At the rev-vdW-DF2 level, the band of the twist of CH2 bonded to two C (mixed with the rock of CH2 bonded to C and N; the lower in wavenumber of 2 such; one mode per cell) at the reacting site after the step O-H* + SiMe3(NC4H8) → O-SiMe2(NC4H8)* + CH4 on Q³ α-cristobalite SiO₂(101) surface (4.9 SiOH nm⁻²) (1.6 nm² per periodic cell) (remark: such values missed their lab check in r2SCAN+rVV10; the product may have lower forms) shows a harmonic wavenumber of 1181 cm-1.
According to rev-vdW-DF2, the band of the antisymmetric Si-Cl stretch of Cl bonded to Si (2 modes per cell) at the reacting site after the step SiCl4(g) → SiCl3* + Cl* (at two bonded surface atoms (bare Si and bare Si)) on otherwise H-covered Si(110) (1.3 nm² cell) (remark: the product may have lower forms) has a harmonic wavenumber (intensity-weighted mean) of 540 cm-1.
According to rev-vdW-DF2, the band of the N-H stretch of weakly hydrogen-bonded NH bonded to two Si (one mode per cell) at the reacting site after the step N-H* + SiCl4 → N-SiCl3* + HCl on β-Si₃N₄(0001) with surface densities of 6.0 nm⁻² for NH₂ and 6.0 nm⁻² for NH (1.5 nm² per periodic cell) (remark: such values missed their lab check in r2SCAN+rVV10; the product may have lower forms) has a harmonic wavenumber of 3361 cm-1.